compound	symmetry	system	method	remark	substitution energy E_sub [eV]
MgZn₅Te₆	P3m1	arsenic-for-tellurium substitution (As_Te) (site 5 of 6), substitution level 1/18	HSE06	doubtful: it includes the strain energy of another functional's geometry	1.75
W3MoS4Se2Te2	P3m1	Cl substituting for S (site 4 of 4), 1 in 16	SevenNet-0+D3(BJ) (machine-learned potential)	-	0.64
SnS₂	I4̄2d	bismuth-for-tin substitution (Bi_Sn), substitution level 1/10	LAK	doubtful: it includes the strain energy of another functional's geometry	1.83
Ga₅Al₃N₅P₃	P3m1	indium-for-gallium substitution (In_Ga) (site 4 of 5), substitution level 1/15	LDA	doubtful: it includes the strain energy of another functional's geometry	1.75
Zr₃N₄	R3̄m	phosphorus-for-nitrogen substitution (P_N) (3-fold site), substitution level 1/28	SevenNet-0+D3(BJ) (machine-learned potential)	-	1.79
ScRhPt2	P4/mmm	Hf substituting for Sc, 1 in 8	HSE06	-	-0.45
enargite-type Cu₃SbS₄	-	tellurium-for-antimony substitution (Te_Sb), substitution level 1/4	MACE-MPA-0 (machine-learned potential)	-	0.90
Pb4SSeTe2	R-3m	Cl substituting for Se, 1 in 4	r2SCAN+rVV10	doubtful	-0.14
In₂AlSb₃	Cmc2₁	magnesium-for-aluminum substitution (Mg_Al), substitution level 1/4	PET-MAD-S 1.6 (machine-learned potential)	-	-0.88
Zr	Fm3̄m	substitutional titanium (Ti_Zr), substitution level 1/27	HSE06	-	0.29
Zr₂AgS₄	Fd3̄m	selenium-for-sulfur substitution (Se_S), substitution level 1/32	vdW-DF-cx	doubtful: it includes the strain energy of another functional's geometry	0.64
3R-LaCuO₂	-	molybdenum-for-copper substitution (Mo_Cu), substitution level 1/8	PBEsol	-	3.23
Cu₃AsSe₄	I4̄2m	chlorine-for-selenium substitution (Cl_Se), substitution level 1/16	HSE06	-	-0.28
AuSnSb	R3	platinum-for-gold substitution (Pt_Au) (site 1 of 3), substitution level 1/12	PET-OMat-S (machine-learned potential)	-	-0.81
A15 Mo3Al	Pm-3n	Ru substituting for Mo, 1 in 24	PET-OMAD-S (machine-learned potential)	-	0.14
Cd2Zn3S2Se3	Imm2	Ga substituting for Zn (next to 2 S and 2 Se), 1 in 9	r2SCAN+D4	-	1.65
Y₆Sb₂As₃Te	P1̄	tungsten-for-antimony substitution (W_Sb), substitution level 1/6	r2SCAN	-	7.48
Nb₄AuSiC₂	P6̄m2	nitrogen-for-carbon substitution (N_C), substitution level 1/8	HSE06	-	-0.56
LaTiNbO₆	C2	nitrogen-for-oxygen substitution (N_O) (site 2 of 6), substitution level 1/24	r2SCAN+D3(BJ)-ATM	doubtful: it includes the strain energy of another functional's geometry	5.63
ZrGeO₄	I4₁/a	tellurium-for-germanium substitution (Te_Ge), substitution level 1/4	N12	-	3.67
Ag₃AsS₄	Pmn2₁	copper-for-arsenic substitution (Cu_As), substitution level 1/4	LDA	doubtful: it includes the strain energy of another functional's geometry	1.36
Sc3Cu2Zn	P4/mmm	Sn substituting for Zn, 1 in 4	PET-OMat-S (machine-learned potential)	-	-0.50
Y3Co3In	Cmcm	Sn substituting for In, 1 in 6	r2SCAN	-	-0.50
Al₅Sb₃Te₃	Pm	iodine-for-tellurium substitution (I_Te) (2-fold site), substitution level 1/9	vdW-DF2	doubtful: it includes the strain energy of another functional's geometry	0.08
SrMg2Au	Cmcm	K substituting for Sr, 1 in 8	PET-MAD-S 1.6 (machine-learned potential)	-	1.07
Y₄PtAl₃	Pmm2	gallium-for-platinum substitution (Ga_Pt), substitution level 1/4	HSE06	-	1.41
YPt₂Ge	Pnma	aluminum-for-germanium substitution (Al_Ge), substitution level 1/8	r2SCAN+SOC	doubtful: it includes the strain energy of another functional's geometry	-0.72
Ba₂RuIrGa₆	Fm3̄m	aluminum-for-gallium substitution (Al_Ga), substitution level 1/24	PBEsol	-	0.05
SrY₂O₄	Fd3̄m	calcium-for-yttrium substitution (Ca_Y), substitution level 1/8	HSE06	-	5.17
InVO4	Cmcm	Al substituting for V, 1 in 6	SOGGA	doubtful: it includes the strain energy of another functional's geometry	4.22
Cu₁₁In₉	P2/m	lead-for-indium substitution (Pb_In) (site 1 of 5), substitution level 1/18	vdW-DF2	doubtful: it includes the strain energy of another functional's geometry	0.40
TaWS₃Se	-	phosphorus-for-sulfur substitution (P_S) (site 1 of 3) in a sheet, substitution level 1/18	r2SCAN+SOC	doubtful: it includes the strain energy of another functional's geometry	1.93